[LAK on r2SCAN geometries] low-density amorphous InGaZnO4 (5.24 g/cm³), O atom (bonded to 1 In and 2 Ga; 3.11 Å from the defect) (the higher in coupling of 2 such) at an O vacancy (charge 0; the missing O was bonded to 2 In and 1 Ga; nearest metals In at 2.4 Å, In at 2.5 Å, Ga at 3.1 Å, Ga at 3.4 Å and In at 3.5 Å) (remark: such values missed their lab check; a learned potential made the glass): ¹⁷O C_Q = 5.02 MHz
[LAK on r2SCAN geometries] amorphous multicomponent oxide with In, Ga and Zn cations in a mole ratio of 5:1:3, O atom (bonded to 1 Ga and 2 Zn; 2.67 Å from the defect) at an O vacancy holding two H (charge 0; as two H on metals; the missing O was bonded to 2 In and 1 Zn; nearest metals In at 2.1 Å, In at 2.1 Å, Zn at 2.2 Å, In at 3.2 Å and Zn at 3.2 Å) (remark: such values missed their lab check; a learned potential made the glass): ¹⁷O C_Q = 4.83 MHz
[HSE06 on r2SCAN geometries] amorphous multicomponent oxide with In, Ga and Zn cations in a mole ratio of 1:1:2, O atom (bonded to 1 In, 1 Ga and 2 Zn; 2.70 Å from the defect) at interstitial H (charge +1; as a hydroxyl; nearest metals Zn at 2.2 Å, Zn at 2.4 Å, Zn at 2.5 Å, Ga at 2.5 Å and In at 2.7 Å) (remark: such values missed their lab check; a learned potential made the glass): ¹⁷O C_Q = 3.44 MHz
[HSE06 on r2SCAN geometries] amorphous In-Zn oxide (In:Zn = 2:1), O atom (bonded to 2 In and 2 Zn; 3.67 Å from the defect) at interstitial H (charge -1; as H on metal; nearest metals Zn at 1.6 Å, In at 2.1 Å, In at 3.1 Å, In at 3.6 Å and Zn at 3.6 Å) (remark: such values missed their lab check; a learned potential made the glass; usually not the lowest form at this charge): ¹⁷O C_Q = 2.86 MHz
[HSE06 on r2SCAN geometries] In-Zn-O in the amorphous phase (In:Zn at. ratio 1:2), O atom (bonded to 3 In and 1 Zn; 3.25 Å from the defect) at an O vacancy (charge 0; the missing O was bonded to 3 In and 1 Zn; nearest metals In at 1.2 Å, Zn at 2.1 Å, In at 2.3 Å, In at 3.1 Å and In at 3.2 Å) (remark: such values missed their lab check; a learned potential made the glass; the structure isn't a minimum in HSE06): ¹⁷O C_Q = -2.49 MHz
[r²SCAN] amorphous multicomponent oxide with In, Ga and Zn cations in a mole ratio of 3:1:2, O atom (of a hydroxyl; neighbours Zn at 1.97 Å (which has 5 O), In at 2.31 Å (5 O), In at 2.34 Å (5 O); H at 0.998 Å; 1.0 Å from the defect) at interstitial H (charge +1; as a hydroxyl; nearest metals Zn at 2.3 Å, Zn at 2.3 Å, In at 2.6 Å, In at 2.9 Å and In at 3.0 Å) (remark: such values missed their lab check; a learned potential made the glass; the sign means little, as η is near 1): ¹⁷O C_Q = 4.77 MHz, asymmetry parameter η of the electric field gradient tensor = 0.87
[LAK on r2SCAN geometries] amorphous In-Ga-Zn oxide (In:Ga:Zn = 1:3:2), O atom (bonded to 3 Ga; 3.09 Å from the defect) at interstitial H (charge +1; as a hydroxyl; nearest metals Ga at 2.3 Å, Zn at 2.4 Å, Ga at 3.3 Å, Zn at 3.3 Å and Zn at 3.4 Å) (remark: such values missed their lab check; a learned potential made the glass): ¹⁷O C_Q = 5.33 MHz
[HSE06 on r2SCAN geometries] In-Zn-O in the amorphous phase (In:Zn at. ratio 1:3), O atom (bonded to 2 In and 2 Zn at 1.98 to 2.20 Å), melt-quench model no. 1, without defects (remark: such values missed their lab check; a learned potential made the glass): ¹⁷O C_Q = 2.28 MHz
[r²SCAN] amorphous multicomponent oxide with In, Ga and Zn cations in a mole ratio of 1:3:6, O atom (bonded to 1 Ga and 3 Zn; 3.74 Å from the defect) at interstitial H (charge -1; as a hydroxyl; nearest metals Zn at 2.4 Å, Zn at 2.5 Å, Zn at 2.6 Å, Ga at 2.6 Å and Zn at 3.0 Å) (remark: such values missed their lab check; a learned potential made the glass; metals trap two of the electrons, and in HSE06 such forms are almost never as stable as charge +1; includes a lasting rearrangement of the glass): ¹⁷O C_Q = 3.77 MHz, asymmetry parameter η of the electric field gradient tensor = 0.71
[LAK on r2SCAN geometries] In-Zn-O in the amorphous phase (In:Zn at. ratio 1:1), O atom (bonded to 2 In and 1 Zn; 3.22 Å from the defect) at an O vacancy (charge +2; the missing O was bonded to 2 In and 2 Zn; nearest metals Zn at 2.1 Å, In at 2.3 Å, In at 2.5 Å, Zn at 3.0 Å and Zn at 3.1 Å) (remark: such values missed their lab check; a learned potential made the glass): ¹⁷O C_Q = 4.21 MHz
[r²SCAN] Ga-Zn-O in the amorphous phase (Ga:Zn at. ratio 5:1), O atom (bonded to 3 Ga; 3.02 Å from the defect) at an O vacancy (charge 0; the missing O was bonded to 2 Ga and 2 Zn; nearest metals Zn at 1.6 Å, Ga at 1.6 Å, Zn at 2.2 Å, Ga at 2.3 Å and Ga at 3.2 Å) (remark: such values missed their lab check; a learned potential made the glass): ¹⁷O C_Q = 5.99 MHz, asymmetry parameter η of the electric field gradient tensor = 0.15
[r²SCAN] amorphous In-Zn oxide (In:Zn = 1:5), O atom (bonded to 3 Zn; 3.47 Å from the defect) at an O vacancy (charge 0; the missing O was bonded to 1 In and 3 Zn; nearest metals Zn at 1.7 Å, Zn at 1.8 Å, Zn at 2.1 Å, In at 2.2 Å and Zn at 2.9 Å) (remark: such values missed their lab check; a learned potential made the glass; it may ionize in a larger cell): ¹⁷O C_Q = 4.14 MHz, asymmetry parameter η of the electric field gradient tensor = 0.53